Calculated properties

r2SCAN gives the (001) CoPdSn₂Te₂ surface (No. 14) (slab: large) a ΔE_F* (r2SCAN) of -0.25 eV.
r2SCAN predicts that Sr₃Ni₂O₆ (No. 167) has a shear modulus of elasticity of 71 GPa and a Young's modulus of 181 GPa.
LDA gives the (116) surface of YPd5Hg2 (I4/mmm) an electron work function of 4.6 eV.
r²SCAN+D4 gives ThTe3 (Cmcm) a net magnetic moment μ of 0.0 μ_B/atom.
r²SCAN+rVV10 gives the (101̄2) AlB2-type MgB₂ surface (No. 191) a surface energy of 2.3 J m⁻².
r2SCAN predicts that CsRhO2 (P63/mmc) has an enthalpy of formation of -1.1 eV per atom.
r²SCAN+rVV10 predicts that Cs₂PtGe₂ (No. 2) has a V/N of 32 Å^3/atom.
HSE06 predicts that TeSeO4 (Pca21) has a calculated minimum direct energy gap of 3.65 eV.
r2SCAN predicts that the (114) Ti₄AgGa₇Al₄ surface (No. 47) has an electron work function of 4.3 eV.
r²SCAN+rVV10 gives PbSn₇Te₈ (No. 225) a volumetric mass density of 6.67 g/cc, a formation energy with respect to competing phases of 2 meV per atom and a cohesive energy of 3.27 eV per atom.
r2SCAN gives pyrite-type PtP2 (Pa-3) a calculated minimum direct energy gap of 1.74 eV.
r²SCAN+rVV10 predicts that the Vac_{In}× defect in HgIn₂Se₄ (No. 82) has a total magnetic moment difference (cell with one vacancy minus perfect cell) of 1 μB.
HSEsol predicts that Be₂SeS (No. 186) has a V/N of 15 Å^3/atom.
r²SCAN+rVV10 predicts that Ag₆BiO₈(CO₃) (No. 44) has an enthalpy of formation of -0.5 eV per atom.
r²SCAN+rVV10 predicts that Nb₁₂Sb₇Te₂₁ (No. 160) has a calculated band gap Eg of 0.0 eV.
r2SCAN predicts that BaSc₂Te₄ (No. 10) has a V/N of 36 Å^3/atom.
r2SCAN gives K₄Si₅O₁₂ (No. 82) a volumetric mass density of 2.37 g/cc, a formation energy with respect to competing phases of 62 meV per atom and a cohesive energy of 5.62 eV per atom.
r²SCAN+rVV10 predicts that the (001) NaBaBi(BO₃)₂ surface (No. 2) (against: Si) has an ionisation energy I at the semilocal level of 4.68 eV and an electron affinity Eea calculated with a semilocal XC functional of 0.74 eV.
r2SCAN gives the Va_{O}× defect in La₃ThV₄O₁₂ (No. 6) (O-rich limit) an energy of formation of 5.9 eV.
r2SCAN gives Fe₂₂GaB₆ (No. 216) a highest magnetic moment on any atom of 3.06 μB, a μ0M of 2.05 T, a modulus of the electron spin polarization P(EF) of 26 % and a lowest energy among non-FM spin configurations, referenced to FM of 51 meV per magnetic atom.
r2SCAN predicts that a dilute Cu solute in VFeB6 (Pmn21) has an enthalpy of solution of Cu of 1.38 eV, a dissolution energy of copper at saturation of 1.38 eV, a V(cell with one Cu solute) − V(pristine cell) of 1.9 Å^3 and a heat of solution at saturation minus that from the element of 0.00 eV.
HSE06 predicts that NdTbGaAlO6 (P21) (remark: 4f levels left out) has a calculated minimum direct energy gap of 6.85 eV.
r2SCAN gives Zr₆GeSi (No. 81) (remark: the magnetic order is undecided) a net magnetic moment μ of 0.1 μ_B/atom.
r2SCAN gives Ca₂MnZr₃O₉ (No. 147) a volumetric mass density of 4.65 g/cc, a formation energy with respect to competing phases of 37 meV per atom and a cohesive energy of 6.70 eV per atom.
r²SCAN+rVV10 predicts that Cd9Te7Se2 (P-4m2) has a net magnetic moment μ of 0.0 μ_B/atom.
r²SCAN+rVV10 predicts that cristobalite-type PON (No. 24) has a V/N of 12 Å^3/atom.
HSE06 gives Mg₃Zn₁₂AlOF₃₁ (No. 1) a calculated band gap Eg of 4.8 eV.
r2SCAN gives CoB (No. 63) a shear modulus of elasticity of 163 GPa and a Young's modulus of 414 GPa.
r²SCANh gives Sr₃₂PbGe₇N₃₂ (No. 5) a calculated band gap Eg of 1.9 eV.
r2SCAN gives Mg₃Pt₁₇Ga₄ (No. 47) a V/N of 15 Å^3/atom.
r²SCAN+rVV10 predicts that SrRuSb (No. 129) has an enthalpy of formation of -0.6 eV per atom.
HSEsol gives CsGeOF (No. 33) a calculated minimum direct energy gap of 3.96 eV, a calculated band gap with SOC of 3.95 eV, a volumetric mass density of 4.02 g/cc and a formation energy with respect to competing phases of 67 meV per atom.